{"compound": "clean (100) surface of TiN", "system": "Si atom (bonded to 4 Cl, and to N of the surface) of intact adsorbed SiCl4, areal coverage of 0.86 per square nanometer", "method": "RPBE ΔSCF on r²SCAN+rVV10 geometries", "remark": "its lab check passed, but had no case like this; at best metastable, as a reacted form is lower", "Si 2p3/2 core-level binding energy (CLBE, Fermi-level reference, aligned to one measured peak) [eV]": 101.84}
{"compound": "monoclinic HfO2", "space_group": "P21/c", "system": "P on Hf's site, in its lowest form at each charge", "method": "HSE06", "remark": "not checked against measurements", "lowest of the three principal elastic dipole components, charge -1, Fermi level pinned to the VBM (positive = lattice dilation) [eV]": 0.8, "middle eigenvalue of the elastic dipole tensor, charge state -1, E_F at the valence band maximum (positive for lattice expansion) [eV]": 5.4, "maximum principal elastic dipole, charge -1, E_F − E_VBM = 0 (positive for expansion) [eV]": 12.1}